Cu<sub>4</sub>Pd<sub>5</sub>W (space group P4/mmm), (110) facet, 7.9 Å thick; WC; calculated band gap: 0.00 eV
NbTaSc<sub>2</sub>O<sub>8</sub> (space group Immm); mBJ; mean electron effective mass: 1.13 electron masses
Sc<sub>2</sub>BaAs<sub>2</sub> (space group I4/mmm), (100) facet, 6.6 Å thick; DFT (PBEsol); work function: 3.39 eV
BaMgS2 (space group Pnma); r²SCAN+rVV10; calculated band gap: 2.73 eV
LaCu<sub>2</sub>SbO<sub>2</sub>SSe (space group Imm2); vdW-DF-cx (remark: doubtful: it includes the strain energy of another functional's geometry); energy of mixing from Cu2Sb2O2SSe and Cu2La2O2SSe in the P4mm structure: -11.83 meV/atom
Ta<sub>5</sub>Ti<sub>5</sub>Si<sub>6</sub> (space group Amm2), neutral antisite Ti on the Ta sublattice (Ti<sub>Ta</sub>) (next to 5 Si, 4 Ta and 6 Ti), 32-atom host supercell; HSE06 hybrid DFT; density of states within about 0.4 eV of the Fermi level: 0.520 states/eV per atom
AgIrAu10 (space group P-1); SevenNet-0 (machine-learned potential); transverse speed of sound in a polycrystal: 0.888 km/s; elastic Debye temperature: 115.5 K
Au<sub>2</sub>Ti (space group I4/mmm), Sc atom occupying an Au lattice site (Sc<sub>Au</sub>), 1 out of 18; r2SCAN meta-GGA; substitution energy: 0.51 eV
NiAs-type PtSn (space group P63/mmc); r2SCAN meta-GGA; lattice constant a: 4.137 Å; lattice constant c: 5.478 Å [observed: a = 4.1, c = 5.43 Å (NiAs type, composition may deviate from nominal)]
Y<sub>8</sub>Te (space group P-62m), neutral Y vacancy (V<sub>Y</sub>) (13-fold site), 27-atom host supercell; DFT (PBEsol); density of states within about 0.4 eV of the Fermi level: 1.296 states/eV per atom
MnRb<sub>2</sub>Br<sub>4</sub> (space group I4/mmm), Cs atom occupying a Rb lattice site (Cs<sub>Rb</sub>), 1 out of 8; r2SCAN meta-GGA; substitution energy: -0.13 eV
Al<sub>2</sub>In<sub>5</sub>Sb<sub>7</sub> (space group Cm), Hg atom occupying an Al lattice site (Hg<sub>Al</sub>) (site 1 of 2), 1 out of 6; AM05 (remark: doubtful: it includes the strain energy of another functional's geometry); substitution energy: 0.46 eV
Ga<sub>2</sub>MnS<sub>2</sub>Se<sub>2</sub> (space group P1), Sn atom occupying a Ga lattice site (Sn<sub>Ga</sub>) (site 2 of 2), 1 out of 10; r2SCAN meta-GGA; net spin moment of the cell: 24 μB; largest spin moment on one atom: 4.380 μB
NiFeHf<sub>6</sub> (space group I4/mmm), (100) facet, 11.2 Å thick; DFT (PBEsol); surface energy: 1.85 J/m²
Al<sub>4</sub>Ga<sub>3</sub>Ba (space group P4/mmm); AM05 (remark: doubtful); density of states within about 0.4 eV of the Fermi level: 0.265 states/eV per atom
SrRhCoO6 (space group P312), neutral Rh interstitial, 27-atom cell; SCAN (remark: doubtful: the average over energy may be far from the value at the Fermi level itself, and can even change the other way); density of states within about 0.4 eV of the Fermi level: 0.481 states/eV per atom; spin polarisation near the Fermi level: -29.72 %
Sc3NiAl3Si2 (space group P-62m); r2SCAN meta-GGA; lattice constant a: 6.565 Å; lattice constant c: 3.960 Å; density: 3.715 g/cm³; mean distance to the nearest neighbour: 2.585 Å; shortest distance between two atoms: 2.518 Å
Zn<sub>2</sub>Hg<sub>2</sub>S<sub>3</sub>Te (space group P3m1), (11-20) facet, 6.1 Å thick; HSE06 hybrid DFT; calculated smallest direct gap: 2.237 eV
Zr<sub>5</sub>Te<sub>4</sub> (space group I4/m), Mg atom occupying a Zr lattice site (Mg<sub>Zr</sub>) (7-fold site), 1 out of 15; r²SCAN+SOC (remark: doubtful: it includes the strain energy of another functional's geometry); substitution energy: 1.06 eV
K2CdSnS4 (space group C2), (100) surface, 10.6 Å film; HISS; electron affinity: 3.35 eV
In<sub>2</sub>Sc<sub>6</sub>O (space group Fm-3m), (111) facet, 5.1 Å thick; r2SCAN meta-GGA; mean distance to the nearest neighbour: 2.436 Å; distance between the film's outermost nuclei: 2.697 Å; shortest distance between two atoms: 2.228 Å
PdLaP (space group P6<sub>3</sub>/mmc), (11-20) facet, 8.5 Å thick; r2SCAN meta-GGA; mean distance to the nearest neighbour: 2.613 Å; distance between the film's outermost nuclei: 6.408 Å; shortest distance between two atoms: 2.411 Å
CuRu<sub>3</sub>Ti<sub>4</sub> (space group Pmmm), Hf atom occupying a Ti lattice site (Hf<sub>Ti</sub>) (next to 4 Cu and 4 Ru), 1 out of 16; HSE06 hybrid DFT; substitution energy: 0.17 eV
CrIrSc<sub>2</sub>O<sub>8</sub> (space group Cmmm); MACE-MPA-0 (machine-learned potential); bulk modulus: 162 GPa